Calculated properties

Calculations on AlIn₃N₄ (space group P4̄3m) with GGA-PBE yield a polycrystalline P-wave velocity of 6.056 km s⁻¹, a transverse sound velocity vt of the polycrystalline aggregate of 3.252 km s⁻¹ and a Debye temperature from elastic constants of 443.0 K.

With GGA-PBEsol, we obtain for a FeSi-type RuGe(001) slab (4.8 Å film) a vacuum work function of 4.8 eV.

With GGA-PBE, we obtain for LiSbSn₂O₆ (space group R3) a volume of 13 Å3/atom.

With HSE06@PBE, we obtain for an antifluorite Na₂Se(110) slab (space group Fm3̄m) (14.5 Å film) a calculated direct gap Eg,dir of 2.858 eV.

With GGA-PBE, we obtain for Pb substituting for Al (site 4 of 5) in GaAl5As6 (space group Cm) (6.67% Pb) (remark: doubtful) a net magnetic moment of the simulation cell (spin only) of 0.248 μ_B and a largest on-site spin moment of 0.024 μ_B.

With GGA-PBEsol, we obtain for a 2D form of rhombohedral graphite (C) (space group R3̄m) (3 layers) (remark: doubtful: it includes the strain energy of another functional's geometry) a cleavage energy Ecl of 0.0 J m-2.

With r2SCAN meta-GGA, we obtain for a SnSi₃(100) slab (space group Pmn2₁) (8.1 Å film, hydrogen-capped) a slab thickness between the outermost non-H nuclei of 6.227 Å and a d_min (non-H atoms only) of 2.340 Å.

Calculations on a neutral Al vacancy (V_Al) (next to 4 Sb) in In₃Al₃AsSb₅ (space group Pm) (24-atom cell, from the pure elements) with WC (remark: doubtful: it includes the strain energy of another functional's geometry) yield a formation enthalpy of 2.0 eV.

With r2SCAN meta-GGA, we obtain for a W₃Ge₂Si₄(110) slab (space group C2/m) (7.6 Å film) an average DOS within approximately ±0.2 eV of the Fermi level of 0.429 states/eV per atom.

Calculations on a 2D form of ScGeBiTe₄ (space group R3m) (1 layer) with r2SCAN meta-GGA (remark: doubtful) yield an electron affinity (EA) of 4.9 eV.

Calculations on a S-for-As substitution (S_As) (site 2 of 2) in Ga₂SbAs (space group Pmm2) (1 in 6) with GGA-PBE yield a calculated electronic gap between occupied and empty levels of 0.000 eV.

Calculations on a rock-salt ZrN(001) slab (11.5 Å film) with GGA-PBE yield a nearest-neighbor distance averaged over all atoms of 2.250 Å, a film thickness (nucleus to nucleus) of 9.312 Å and a smallest interatomic separation of 2.185 Å.